Simulation summary

compound; space group; case; method; remark; result
m-hafnium oxide; -; Ti at the Hf position complexed with F at the O position (Ti(Hf)–F(O)), charge -1, spin 1, on the O site with 3 Hf at a mean 2.08 Å, about C1 symmetry, nucleus: O with 3 Hf at 2.09 to 2.21 Å and 1 Ti at 2.24 Å, 2.24 Å from the atom with the most spin; PBEsol on HSE06 geometries; -; "isotropic ¹⁷O hyperfine coupling a 1.64 MHz; axial ¹⁷O hyperfine coupling b (A∥ = a + 2b) -1.55 MHz; quadrupole coupling eQVzz/h of ¹⁷O 0.44 MHz; net spin on the atom (in its Voronoi cell) 0.044 electrons"
α-alumina; R-3c; interstitial Cu atom complexed with La at the Al position (Cuᵢ–La(Al)), charge +3, spin 1, about C1 symmetry, nucleus: O with 1 Cu at 1.87 Å, 3 Al at 1.89 to 2.11 Å and 1 La at 2.53 Å, 1.87 Å from the atom with the most spin; HSE06 hybrid DFT; -; "isotropic ¹⁷O hyperfine coupling a -18.7 MHz; axial ¹⁷O hyperfine coupling b (A∥ = a + 2b) -17.5 MHz; quadrupole coupling eQVzz/h of ¹⁷O -3.92 MHz; field-gradient asymmetry η 0.63; net spin on the atom (in its Voronoi cell) 0.190 electrons; net s spin on the atom (in its PAW sphere) 0.006 electrons"
monoclinic zirconia; -; N at the O position complexed with Al at the Zr position (N(O)–Al(Zr)), charge +1, spin 1/2, on the O site with 3 Zr at a mean 2.09 Å, about C1 symmetry, nucleus: O with 3 Zr at 2.03 to 2.19 Å, 2.84 Å from the atom with the most spin; r2SCAN on HSE06 geometries; "this charge is never the stable one; in a test radical the isotropic part was over 25% off the all-electron value"; "isotropic ¹⁷O hyperfine coupling a -7.66 MHz; axial ¹⁷O hyperfine coupling b (A∥ = a + 2b) -3.60 MHz"
B1 magnesium oxide; -; Ag at the Mg position (Ag(Mg)), charge 0, spin 1/2, about D4h symmetry, nucleus: O with 5 Mg at 1.99 to 2.12 Å and 1 Ag at 2.26 Å, 2.26 Å from the atom with the most spin, mean of 4 alike; DD-PBE0 on HSE06 geometries; -; "isotropic ¹⁷O hyperfine coupling a -13.5 MHz; axial ¹⁷O hyperfine coupling b (A∥ = a + 2b) -7.56 MHz; quadrupole coupling eQVzz/h of ¹⁷O -0.95 MHz; net spin on the atom (in its Voronoi cell) 0.038 electrons"
cubic yttrium oxide; -; Y vacancy defect complexed with N at the O position (v(Y)–N(O)), charge 0, spin 1, on the Y site with 6 O at a mean 2.28 Å, about C1 symmetry, nucleus: O with 4 Y at 2.29 to 2.31 Å, 3.06 Å from the atom with the most spin; DD-PBE0 on HSE06 geometries; -; "isotropic ¹⁷O hyperfine coupling a -1.95 MHz; axial ¹⁷O hyperfine coupling b (A∥ = a + 2b) -1.31 MHz; quadrupole coupling eQVzz/h of ¹⁷O 0.91 MHz; net spin on the atom (in its Voronoi cell) 0.014 electrons"
monoclinic gallium oxide; -; S at the O position (S(O)), charge +3, spin 1/2, on the O site with 3 Ga at a mean 1.91 Å, about C1 symmetry, nucleus: O with 3 Ga at 1.86 to 1.98 Å, 2.7 Å from the atom with the most spin; HSE06 hybrid DFT; this charge is never the stable one; "isotropic ¹⁷O hyperfine coupling a -17.0 MHz; axial ¹⁷O hyperfine coupling b (A∥ = a + 2b) -12.0 MHz; quadrupole coupling eQVzz/h of ¹⁷O 4.16 MHz; field-gradient asymmetry η 0.84; net spin on the atom (in its Voronoi cell) 0.071 electrons; net s spin on the atom (in its PAW sphere) 0.003 electrons"
rutile (titanium dioxide); -; Pd at the Ti position (Pd(Ti)), charge +2, spin 1, about Cs symmetry, nucleus: O with 1 Pd at 1.94 Å and 2 Ti at 2.14 to 2.18 Å, with the most spin, mean of 2 alike; DD-PBE0 on HSE06 geometries; a lower, rearranged state exists; "isotropic ¹⁷O hyperfine coupling a -19.5 MHz; axial ¹⁷O hyperfine coupling b (A∥ = a + 2b) -54.1 MHz; quadrupole coupling eQVzz/h of ¹⁷O -8.34 MHz; net spin on the atom (in its Voronoi cell) 0.718 electrons"
alpha-quartz silica; -; Os at the Si position (Os(Si)), charge -1, spin 3/2, about C2 symmetry, nucleus: O with 1 Si at 1.60 Å and 1 Os at 1.94 Å, 1.94 Å from the atom with the most spin, mean of 2 alike; HSE06 hybrid DFT; -; "isotropic ¹⁷O hyperfine coupling a -0.21 MHz; axial ¹⁷O hyperfine coupling b (A∥ = a + 2b) 4.48 MHz; net spin on the atom (in its Voronoi cell) 0.167 electrons; net s spin on the atom (in its PAW sphere) 0.001 electrons; net p spin on the atom (in its PAW sphere) 0.101 electrons"
wurtzite ZnO; P63mc; Ag on Zn's site next to S on O's site, charge 0, spin 1/2, about C3v symmetry, nucleus: O with 3 Zn at 1.93 to 1.95 Å and 1 Ag at 2.19 Å, 2.19 Å from the atom with the most spin, mean of 3 alike; r2SCAN on HSE06 geometries; in a test radical the isotropic part was over 25% off the all-electron value; "isotropic ¹⁷O hyperfine coupling a -18.1 MHz; axial ¹⁷O hyperfine coupling b (A∥ = a + 2b) -13.3 MHz"
hafnon (hafnium silicate); -; interstitial H atom complexed with Si on the Hf site (Hᵢ–Si(Hf)), charge 0, spin 1/2, about C1 symmetry, nucleus: O with 2 Si at 1.66 to 1.68 Å and 1 Hf at 2.31 Å, 1.68 Å from the atom with the most spin; HSE06 hybrid DFT; this charge is never the stable one; "isotropic ¹⁷O hyperfine coupling a -50.4 MHz; axial ¹⁷O hyperfine coupling b (A∥ = a + 2b) -7.14 MHz; quadrupole coupling eQVzz/h of ¹⁷O -5.03 MHz; field-gradient asymmetry η 0.62; net spin on the atom (in its Voronoi cell) 0.041 electrons; net s spin on the atom (in its PAW sphere) 0.006 electrons"
sinoite (disilicon dinitride oxide); -; B at the Si position complexed with B at the Si position (B(Si)–B(Si)), charge -1, spin 1/2, about C1 symmetry, nucleus: O with 1 B at 1.47 Å and 1 Si at 1.61 Å, 2.51 Å from the atom with the most spin; r2SCAN on HSE06 geometries; in a test radical the isotropic part was over 25% off the all-electron value; "isotropic ¹⁷O hyperfine coupling a -5.07 MHz; axial ¹⁷O hyperfine coupling b (A∥ = a + 2b) -5.73 MHz"
tetragonal germanium dioxide; -; Mn at the Ge position (Mn(Ge)), charge -1, spin 2, about D2h symmetry, nucleus: O with 2 Ge at 1.81 Å and 1 Mn at 2.04 Å, 2.04 Å from the atom with the most spin, mean of 2 alike; HSE06 hybrid DFT; -; "isotropic ¹⁷O hyperfine coupling a -22.0 MHz; axial ¹⁷O hyperfine coupling b (A∥ = a + 2b) -2.05 MHz; quadrupole coupling eQVzz/h of ¹⁷O 6.70 MHz; field-gradient asymmetry η 0.76; net spin on the atom (in its Voronoi cell) 0.065 electrons; net s spin on the atom (in its PAW sphere) 0.009 electrons"